[HSE06 ΔSCF on r2SCAN+rVV10 geometries] hydroxyl-terminated bixbyite In₂O₃(111) with 3.4 bridging OH groups per square nanometer, F atom (in F5W; bonded to W, and to In of the surface; one of 2 alike) of the adsorbed product of the step O-H* + WF6 → O-WF5* + HF, coverage 0.56 per nm² (remark: its lab check passed, but had no case like this; the product may have lower forms): F 1s core ionization energy (relative to the vacuum level of the surface with no adsorbate, calibrated using one experimental peak) = 690.42 eV
[rev-vdW-DF2] solid Zr(C5Me5)2H2, molecular crystal, space group P21212, 8 formula units per primitive cell: average length of the Zr–C bonds = 2.521 angstrom, shortest C···H contact between neighbouring molecules = 2.58 angstrom, closest approach of carbon atoms in different molecules = 3.24 angstrom, closest approach of hydrogen atoms in different molecules = 2.25 angstrom
[HSE06-D3(BJ)] α-cristobalite SiO2(101) with 4.9 single silanols per nm², band of the O-H stretch of OH bonded to Si (one mode per cell) at the reacting site before the step O-SiMe3* + SiCl4 → O-SiCl3* + SiMe3Cl (earlier: SiMe3(NMe2) binds at O-H and loses NMe2 as HNMe2), 1.6 nm² cell (remark: such values missed their lab check in r2SCAN+rVV10): band position (harmonic approximation) = 3856 cm⁻¹
[r2SCAN+rVV10] hydroxyl-covered monoclinic HfO₂(001) with 7.6 bridged OH groups per nm², band of the antisymmetric Hf-O stretch of OH bonded to three Hf (mixed with the antisymmetric Hf-O stretch of OH bonded to two Hf; one mode per cell) at the reacting site after the step O-H* + HfCl4 → O-HfCl3* + HCl, 1.1 nm² cell (remark: the product may have lower forms): avg. bond length (stretching bonds) = 2.221 angstrom, Cartesian harmonic force constant k coupling the two atoms along their bond = 3.9 eV/Å²
[LAK with a full core hole on r2SCAN geometries] amorphous InZnO_x (In/Zn = 1/5), O atom (of a hydroxyl; neighbours Zn at 1.95 Å (which has 4 O), Zn at 2.07 Å (4 O), Zn at 2.17 Å (4 O); H at 1.011 Å; 1.01 Å from the defect) at interstitial H (charge +1; as a hydroxyl; nearest metals Zn at 2.3 Å, Zn at 2.4 Å, Zn at 2.8 Å, Zn at 2.8 Å and Zn at 2.8 Å) (remark: such values missed their lab check; a learned potential made the glass): O K-edge onset energy relative to that of the same atom in the defect-free cell = 1.73 eV, O K-edge absorption centroid shift relative to the same atom without the defect = 1.28 eV
[r2SCAN with semicore states] amorphous InZnO_x (In/Zn = 1/1), Zn atom (bonded to 4 O at 1.88 to 2.14 Å), defect-free, quenched sample 5 (remark: such values missed their lab check; a learned potential made the glass): ⁶⁷Zn C_Q = 26.2 MHz
[r2SCAN on HSE06 geometries] diamond cubic silicon (No. 227), Zn_Si–Niᵢ, charge 0, spin 1, about C3v symmetry, nucleus: Zn with 4 Si at 2.26 to 2.52 Å and 1 Ni at 2.30 Å, part of the defect, 2.3 Å from the atom with the most spin (remark: the ground state is unsure; the isotropic part lacks core polarization): ⁶⁷Zn Fermi contact parameter a = -4.16 MHz, ⁶⁷Zn anisotropic hyperfine constant b (A∥ = a + 2b) = -3.61 MHz
[a mean-field microkinetic model on rev-vdW-DF2 (worse than guessing on published processes)] thermal ALD of Cu on Cu(111) from Cu(hfac)2, then Al(CH3)3, doses: 10 Pa for 2 s then 100 Pa for 10 s, with 5 s purges, hfac: hexafluoroacetylacetonate (remark: this model missed its lab check; the precursor already loosens a ligand as it lands; the model has no sink for the precursor's carbon, so any that stays limits growth; no growth of Cu; that may be false, as this functional puts deposition too far uphill): net per-cycle Cu growth at 100 °C = 0.0068 atoms/nm²
[binary-encounter-Bethe (BEB) theory on Hartree-Fock orbitals with an ωB97M-V threshold] gaseous CCl2Br, name: bromodichloromethyl radical (remark: this method missed its lab check): maximum total electron-impact ionization cross section = 11.5 Å²
[PBEsol on r2SCAN+rVV10 geometries] short-circuited Rh(001)/KNbO₃(001)/Rh(001) capacitor with a tetragonal P4mm film, 16 cation planes thick, ending in NbO2 below and KO above, fcc Rh strained to fit the film, abrupt single-domain model, polarized toward the top interface (remark: not checked against measurements; sensitive to the k-mesh; a band edge is near the Fermi level in r2SCAN+rVV10, so carriers may spill into the film): Ez in the film (+z along the out-of-plane polarization) = -0.5 MV/cm
[RPBE] sulfur substituted on an Mo site at the coincidence interface of tetragonal MoSi₂(110) with TiN(001), one solute atom per 1.06 nm², matched at 6:12 surface cells, rotated by 1.7°, TiN strained by 2.7% and -3.8% (remark: the same calculation in r2SCAN missed its lab check; an idealized interface, with no sites tried inside the TiN): Δ(2γ_int) per solute atom in the Rice-Wang model, solute on the TiN fracture surface (negative = embrittling) = -1.04 eV
[r2SCAN ΔSCF] romarchite (stannous oxide), K_Sn–Y_Sn, charge 0, atom: Y with 4 O at 2.15 to 2.25 Å, part of the defect (remark: such values missed their lab check, which had only other elements): Y 3d initial-state CLS vs. Y_Sn (q = +1) = -0.49 eV